DFT results

When Al4AsP3 [Pm-3m] is calculated with DFT (LDA), the E_mix (ref. AlAs and AlP, both Fm-3m) is 14.42 meV per atom, the polycrystalline shear modulus in the Voigt-Reuss-Hill approximation is 48.11 GPa, the VRH Young's modulus is 125.0 GPa, the highest zone-center phonon frequency of the computed cell is 299.6 1/cm, the VRH Poisson's ratio is 0.300 and the polycrystalline longitudinal elastic wave velocity vl is 6.895 km/s.